{"formula": "ScTi", "sg": "P-6m2, hexagonal", "case": "superlattice with a 3 + 3 repeat", "xc": "HSE06", "density of states within about 0.4 eV of the Fermi level [states/eV per atom]": 0.612, "spin polarisation near the Fermi level [%]": -11.48, "largest spin moment on one atom [μB]": 0.601}
{"formula": "AlGa3N3As", "sg": "Cm", "xc": "PBEsol", "density of states within about 0.4 eV of the Fermi level [states/eV per atom]": 0.071, "highest zone-centre vibration of the computed cell [cm⁻¹]": 604.9, "energy of mixing from Ga4N3As and Al4N3As in the Cm structure [meV/atom]": -5.687}
{"formula": "HfMo4Se10", "sg": "P-3m1, trigonal", "case": "using the HfSn4Se10 cell parameters", "xc": "optB86b-vdW", "density of states within about 0.4 eV of the Fermi level [states/eV per atom]": 0.942, "spin polarisation near the Fermi level [%]": 14.64, "largest spin moment on one atom [μB]": 0.859}
{"formula": "BaFe2PAs", "sg": "Fmm2, orthorhombic", "xc": "r²SCAN", "density of states within about 0.4 eV of the Fermi level [states/eV per atom]": 0.642, "highest zone-centre vibration of the computed cell [cm⁻¹]": 415.0}
{"formula": "Sc2PbGe", "sg": "Pm, monoclinic", "xc": "PBEsol", "density of states within about 0.4 eV of the Fermi level [states/eV per atom]": 0.575, "highest zone-centre vibration of the computed cell [cm⁻¹]": 241.3, "energy of mixing from ScPb and ScGe in the Cmcm structure [meV/atom]": 78.61}
{"formula": "Sc3HfZr2Ni6", "sg": "C2/m, monoclinic", "case": "under biaxial strain of +2% in the (001) plane", "xc": "optB88-vdW", "density of states within about 0.4 eV of the Fermi level [states/eV per atom]": 0.889}
{"formula": "Ti3Mo2WB6", "sg": "C2, monoclinic", "xc": "PBEsol", "density of states within about 0.4 eV of the Fermi level [states/eV per atom]": 0.230, "shear modulus (Hill average) [GPa]": 231.1, "Young's modulus (Hill average) [GPa]": 545.9, "Poisson's ratio (Hill average)": 0.181, "longitudinal speed of sound in a polycrystal [km/s]": 8.612, "transverse speed of sound in a polycrystal [km/s]": 5.372}
{"formula": "Si6CSn4Ge", "sg": "P1, triclinic", "xc": "N12", "density of states within about 0.4 eV of the Fermi level [states/eV per atom]": 0.081}
{"formula": "TaAl2", "sg": "P4/mmm, tetragonal", "xc": "AM05", "density of states within about 0.4 eV of the Fermi level [states/eV per atom]": 0.644}
{"formula": "Y2Pd2CdHgGe4", "sg": "C222, orthorhombic", "xc": "optPBE-vdW", "density of states within about 0.4 eV of the Fermi level [states/eV per atom]": 0.307}
{"formula": "TiNb4", "sg": "Fmmm, orthorhombic", "xc": "SOGGA", "density of states within about 0.4 eV of the Fermi level [states/eV per atom]": 1.433}
{"formula": "SrCaPt2Ga", "sg": "C2", "xc": "LDA", "density of states within about 0.4 eV of the Fermi level [states/eV per atom]": 0.427}
{"formula": "MgZn3Y2Si4", "sg": "Fmmm, orthorhombic", "xc": "HSE06", "density of states within about 0.4 eV of the Fermi level [states/eV per atom]": 0.239, "highest zone-centre vibration of the computed cell [cm⁻¹]": 487.7}
{"formula": "ZrPtSe2Te2", "sg": "C2/m, monoclinic", "xc": "r2SCAN+rVV10", "density of states within about 0.4 eV of the Fermi level [states/eV per atom]": 0.212, "highest zone-centre vibration of the computed cell [cm⁻¹]": 235.7}
{"formula": "Ta2AgF12", "sg": "P-1, triclinic", "xc": "r2SCAN+D3(BJ)", "density of states within about 0.4 eV of the Fermi level [states/eV per atom]": 0.195}
{"formula": "NiZnAl4", "sg": "I41/amd", "xc": "r²SCAN", "density of states within about 0.4 eV of the Fermi level [states/eV per atom]": 0.296}